Compound & Symmetry & Method & Formation energy [eV/atom] \\
\hline
K1 Se8 & I4/mmm & r²SCAN+D4 & -0.10 \\